Calculations on Er2DyCo3Al8 (No. 71) with PBE (remark: 4f levels left out) yield a calculated gap between filled and empty bands at the mesh's k-points, which can be wider than the band gap (0 if under 0.1 eV) of 0.00 eV.
With PBEsol, we obtain for Pd6GeSi2 (No. 189) (biaxial ε∥ = +2%, (0001) plane) a volume of 14.2 Å³ per atom.
With r²SCAN, we obtain for Ni2GeSi (Pmc21) (+1% biaxial strain in the (010) plane) a density of states within about 0.2 eV of the Fermi level of 0.253 states/eV per atom.
Calculations on SrFeCO2 (No. 123) (biaxial ε∥ = -2.4%, (100) plane) with PBEsol yield a lattice constant c of 3.530 Å, a density of 5.572 g/cm³, a mean distance to the nearest neighbour of 2.027 Å, a shortest distance from Sr to its first shell of neighbours of 2.627 Å, a longest distance from Sr to its first shell of neighbours of 2.814 Å and a strain normal to the (100) plane of 1.980 %.
With SevenNet-0 (machine-learned potential), we obtain for ordered PbZr0.5Hf0.5O3 (No. 123) an elastic constant C44 of 59.06 GPa.
With revPBE, we obtain for Ta2Nb3C5 (Immm) a density of states within about 0.2 eV of the Fermi level of 0.347 states/eV per atom.
With r²SCAN, we obtain for Co3InAlO6 (No. 8) a largest spin moment on one atom of 2.600 μB.
With HSE06@PBE, we obtain for 4H-silicon carbide (No. 186) (initialized in form 1 of P63mc) a calculated band gap of 3.20 eV. In experiments on it, the band gap is 3.26 eV (4H, indirect).
With PBE+U, we obtain for Eu2CoB10 (No. 55) a magnetic moment of 1.03 μB per atom.
Calculations on a sheet of NiCl2 with revPBE yield a largest spin moment on one atom of 1.483 μB.
Calculations on TaSiCSn (No. 25) (at 10 GPa) with PBEsol yield a density of states within about 0.2 eV of the Fermi level of 0.488 states/eV per atom and a mean Fermi velocity of 4.202 10⁵ m/s.
Calculations on HfNbC2 (No. 123) (biaxial ε∥ = +0.8%, (100) plane) with PET-MAD-S 1.6 (machine-learned potential) (remark: without LO-TO splitting) yield a highest zone-center phonon of 594 cm⁻¹.